LDA gives neutral carbon at an interstitial site (Cᵢ) in AlB2-type TiB₂ (24-atom cell) a DOS within ~0.4 eV of EF of 0.190 states/eV per atom.
r²SCAN predicts that BeCd₃S₂Se₂ (#35) has a unit cell dimension a of 8.067 Å, a unit-cell parameter b of 8.201 Å and a lattice constant c of 5.742 Å.
PET-OMat-S (machine-learned potential) gives titanium-site zinc (Zn_Ti) in B2 TiCo (1 in 16) a substitution energy E_sub of 0.10 eV.
GGA-PBE predicts that a neutral missing hafnium atom (v_Hf) in ZrHfO₄ (#65) (24-atom cell, from the pure elements) (remark: doubtful: it includes the strain energy of another functional's geometry) has a formation energy of 15.35 eV.
r²SCAN predicts that a (110) film of Cu (about 9 Å thick, with Pd for the outermost Cu) has an electron work function of 4.74 eV.
GGA-PBEsol predicts that CuMn₄ (#166) has a cell volume per atom of 10.6 Å³ per atom.
GGA-PBEsol predicts that a CaF2-type CoSi₂(1 1 0) slab (9.4 Å film) has a DOS within ~0.2 eV of EF of 0.550 states/eV per atom.
LDA gives Rb₂TeBr₆ (#225) an average high-frequency dielectric constant of 4.849, a directionally averaged long-wavelength refractive index of 2.202 and a birefringence Δn (ne − no) of 0.000.
AM05 gives strontium-site scandium (Sc_Sr) in NbTiSr₂O₆ (#87) (1 in 6) a DOS within ~0.4 eV of EF of 0.301 states/eV per atom.
GGA-PBEsol predicts that millerite (NiS) has a unit cell dimension a of 9.409 Å, a lattice constant c of 3.094 Å, a calculated density of 5.718 g/cm³, a mean nearest-neighbour (NN) spacing of 2.210 Å and a minimum distance between any two atoms of 2.210 Å. Measurements on it find a = 9.616, c = 3.152 Å (millerite, 298 K, X-ray diffraction) and a density of 5.5 g/cm³ (rhombohedral).
r²SCAN predicts that a Cd₂Pb₃Se₅(0 1 0) slab (#12) (9.0 Å film) has an EA of 3.58 eV.
r²SCAN gives an Al₂CoMn(1 1 0) slab (#123) (4.0 Å film) a magnetic moment per atom of 1.18 μB per atom.
GGA-PBEsol predicts that a MoWN₂(112̄0) slab (#156) (5.8 Å film) has an EA of 4.15 eV.
GGA-PBEsol predicts that selenium-site sulfur (S_Se) (3-fold site) in Ir₃Te₄Se₄ (#2) (1 in 12) has a unit cell dimension a of 6.080 Å, a unit-cell parameter b of 6.133 Å, a lattice constant c of 6.272 Å, a mean dopant-site bond length (CN = 3) of 2.453 Å and a volume change per atom of -0.473 %.
GGA-PBE predicts that a CoB(1 0 0) slab (#62) (10.2 Å film) has an electron work function of 3.90 eV.
GGA-PBE predicts that the (100) surface of VNbO4 (P-421m) (7.1 Å film) has a DOS within ~0.2 eV of EF of 0.425 states/eV per atom, an electron spin polarization in an energy window around EF of 84.96 % and a maximum site-projected spin moment of 1.866 μ_B.